First-principles data

Ba3SrRu2O9 (space group C2/c) by r²SCAN => elastic stiffness C46 6.7 GPa
tetragonal Pt2PdSn (space group I-4m2) by HSE06 => computed band gap 0.00 eV
monoclinic La3Ag4Sn2 (space group C2/m) by r²SCAN => cell volume per atom 26.4 Å3/atom
cubic CuCo4GaS8 (space group F-43m) by r²SCAN => average Bader charge of Cu 0.57 e, average Bader charge of Co 0.82 e, average Bader charge of Ga 1.26 e, average Bader charge of S -0.64 e